r²SCAN+rVV10 run on a shorted capacitor of tetragonal (P4mm) BaTiO3 (001) between VN(001) electrodes, 16 cation planes thick, ending in TiO2 below and BaO above, rock-salt VN strained to fit the film, abrupt single-domain model, polarized toward the top interface, planes counted from the interface that the polarization points away from (remark: not checked against measurements) finished: PDOS of cation plane 13 at the Fermi level = 0.063 per eV per cation, PDOS of cation plane 14 at the Fermi level = 0.00086 per eV per cation, PDOS of cation plane 15 at the Fermi level = 0.065 per eV per cation, PDOS of cation plane 16 at the Fermi level = 0.023 per eV per cation